Fe$_8$Co$_2$Si [C2/m]
functional: DFT-PBEsol
magnetization M: 1.9 μB/atom

Ca$_2$LaBiO$_6$ [R$\bar{3}$], (11$\bar{2}$0)-oriented surface, film thickness 6.0 Å
functional: PBEsol+D3(BJ)
electron affinity (EA): 4.0 eV

hexagonal niobium diboride
functional: PBEsol+DMFT
largest local d moment surviving at long times in the paramagnet: 0.036 μ_B
largest instantaneous d-electron local moment: 1.678 μ_B

Sc$_4$Rh$_7$Ge$_6$ [Im$\bar{3}$m], Mg on the Sc site ($\mathrm{Mg_{Sc}}$), site fraction 1/8
functional: r²SCAN-L
density of states within about 0.4 eV of the Fermi energy: 0.417 states/eV per atom

BaIr2In5 [Immm], (100) surface, 8.7 Å film
functional: DFT-PBEsol
work function φ: 4.0 eV

Sr$_4$HgSn$_2$ [R$\bar{3}$m], Bi on the Sn site ($\mathrm{Bi_{Sn}}$), site fraction 1/8
functional: PBEsol+D3(BJ)
calculated energy gap between occupied and unoccupied states: 0.000 eV

RbGeF2Cl [P21/m], (010) surface, 9.0 Å film
functional: HISS
calculated bandgap: 5.2 eV

Si$_3$Ge$_2$Sn [I$\bar{4}$m2], neutral Si vacancy ($\mathrm{V_{Si}}$) (next to 2 Ge and 2 Si), 30-atom supercell, elemental reference states
functional: DFT (LDA)
remark: doubtful: a label or description may not fit the structure that was computed
defect formation energy: 1.1 eV

CaZn$_4$Al$_2$ [I4/mmm], (101)-oriented surface, film thickness 4.1 Å
functional: optB88-vdW
calculated bandgap: 0.0 eV

Cs$_2$K$_2$ZnSb$_2$ [R$\bar{3}$m]
functional: DFT-PBEsol
length of lattice vector a: 6.247 angstrom
lattice parameter c: 28.38 angstrom
ρ: 3.391 g/cm³
⟨d$_{NN}$⟩: 3.132 angstrom
mean shortest distance from Sb to any other atom: 2.479 angstrom

CaLaPTe [R3m], (11$\bar{2}$0)-oriented surface, film thickness 6.5 Å
functional: DFT-HSE06
calculated min. direct gap: 1.188 eV

Zr$_3$TiSeTe$_7$ [P3m1], I on the Te site ($\mathrm{I_{Te}}$) (site 6 of 7), site fraction 1/21
functional: HSE12s
density of states within about 0.4 eV of the Fermi energy: 0.293 states/eV per atom

iron tetranitride [P$\bar{1}$], (110)-oriented surface, film thickness 3.6 Å
functional: DFT-PBEsol
surface energy σ: -0.2 J/m²

Ba$_5$Al$_5$Sn [P$\bar{6}$m2], Cd on the Sn site ($\mathrm{Cd_{Sn}}$), site fraction 1/4
functional: DFT-PBEsol
density of states within about 0.4 eV of the Fermi energy: 0.535 states/eV per atom

Fe$_6$AlGa$_2$B$_6$ [C2/m]
functional: DFT-r2SCAN
magnetization M: 0.6 μB/atom

güggenite (MgCu$_2$O$_3$), Sb on the Mg site ($\mathrm{Sb_{Mg}}$), site fraction 1/8
functional: optPBE-vdW
density of states within about 0.4 eV of the Fermi energy: 0.428 states/eV per atom

HfPd$_4$Au$_4$ [I4/mmm]
functional: BEEF-vdW
density of states within about 0.2 eV of the Fermi energy: 0.224 states/eV per atom

PtFeO$_2$ [R$\bar{3}$m], (11$\bar{2}$0)-oriented surface, film thickness 5.6 Å
functional: WC
magnetization M: 0.9 μB/atom

Ge$_3$Si$_{11}$ [Cm]
functional: AM05
calculated largest spacing between adjacent energy levels near the Fermi level: 0.471 eV
calculated energy gap between occupied and unoccupied states: 0.471 eV

MgCd$_2$ZnO$_4$ [C2/m], Hg on the Cd site ($\mathrm{Hg_{Cd}}$), site fraction 1/8
functional: DFT (LDA)
remark: doubtful: it includes the strain energy of another functional's geometry
substitutional energy: 1.7 eV

Pd3CuGa2 [P4/mmm], (110) surface, 8.8 Å film
functional: HISS+SOC
work function φ: 4.9 eV

Cu2NiAsS4 [I-42m], Mg substituting for Ni, 1 in 4
functional: DFT-r2SCAN
substitutional energy: -2.2 eV

magnesium cyanamide [P6$_3$/mmc], (11$\bar{2}$0)-oriented surface, film thickness 4.9 Å
functional: SCAN+rVV10
remark: doubtful: it includes the strain energy of another functional's geometry
surface energy σ: 1.0 J/m²

Zr4PtIn3 [P4/mmm]
functional: DFT-r2SCAN
density of states within about 0.4 eV of the Fermi energy: 0.685 states/eV per atom

CoHfF$_6$ [Fm$\bar{3}$m], neutral Co vacancy ($\mathrm{V_{Co}}$), 32-atom simulation cell
functional: DFT-r2SCAN
remark: doubtful
density of states within about 0.4 eV of the Fermi energy: 0.381 states/eV per atom

FeRh$_2$Al$_3$ [P4/mmm], neutral Fe vacancy ($\mathrm{V_{Fe}}$), 24-atom supercell, elemental reference states
functional: DFT-HSE06
remark: doubtful: it includes the strain energy of another functional's geometry
defect formation energy: 0.3 eV

Ag$_2$Ga$_2$SSe$_3$ [C2], (100)-oriented surface, film thickness 10.9 Å
functional: rev-vdW-DF2
remark: doubtful: it includes the strain energy of another functional's geometry
surface energy σ: 0.7 J/m²

LuScInF7 [Immm]
functional: DFT-HSE06
remark: doubtful: it includes the strain energy of another functional's geometry
ΔE$_{mix}$ vs. Cmmm Sc$_2$InF$_7$ and Cmmm Lu$_2$InF$_7$: 1.338 meV/atom

ScB2C [Pmma], N substituting for C, 1 in 8
functional: OFR2
density of states within about 0.4 eV of the Fermi energy: 0.244 states/eV per atom

MnFe$_2$Pt$_8$ [C2/m], (001)-oriented surface, film thickness 11.8 Å
functional: DFT (LDA)
density of states within about 0.2 eV of the Fermi energy: 0.907 states/eV per atom
spin polarization near the Fermi level: -7.56 %
maximum atom-resolved spin moment: 3.624 μ_B

Hf2ZrO [C2]
functional: DFT-r2SCAN
density of states within about 0.4 eV of the Fermi energy: 0.543 states/eV per atom
ΔE$_{mix}$ vs. P6322 Zr$_3$O and P6322 Hf$_3$O: 2.521 meV/atom

CaTi$_2$In$_4$ [I4/mmm]
functional: HSE03
calculated bandgap: 0.0 eV